Calculated properties

r²SCAN+rVV10 gives LiTiO2 (001) [I41/amd, no. 141] (6.3-Å-thick slab) a workfunction of 2.23 eV.
vdW-DF2 predicts that a (10-10) film of AuZnGa (about 12 Å thick (on the ordered crystal's own axes), with Ag for the outermost Au) has a mean density of states in a window of roughly ±0.2 eV centred on EF of 0.336 states/eV per atom.
PBE+D3 gives neutral magnesium on the gold site (MgAu) in B2 MgAu [Pm-3m, no. 221] (32-atom supercell) a mean density of states in a window of roughly ±0.4 eV centred on EF of 0.288 states/eV per atom.
HSE03 predicts that KLaTi2O6 (100) [I-42m, no. 121] (5.5-Å-thick slab) has a calculated energy band gap of 4.49 eV.
PBE gives SrCaGe (001) [Pnma, no. 62] (9.2-Å-thick slab) an ionization potential of 2.52 eV.
PET-OMat-S (machine-learned potential) gives Au2PbP2 [Cmcm, no. 63] an E_f of -0.16 eV atom⁻¹.
PBE predicts that Al5PAs3Sb (11-20) [R3m, no. 160] (6.1-Å-thick slab) has an average nearest-neighbor distance of 2.457 Å, a slab thickness d between the centres of the outermost atoms of 5.034 Å and a separation of the closest pair of atoms of 2.333 Å.
r²SCAN predicts that diamond cubic silicon has a longitudinal sound velocity vl (polycrystalline) of 9.054 km s⁻¹, a transverse acoustic velocity vT in polycrystalline form of 5.471 km s⁻¹ and an elastic-constant Debye temperature TD of 662.0 K. Experiment gives it a longitudinal speed of sound of 9 km/s (cubic), a transverse speed of sound of 5.344 km/s (cubic, 0 K) and a Debye temperature of 650 K (diamond, 0 K).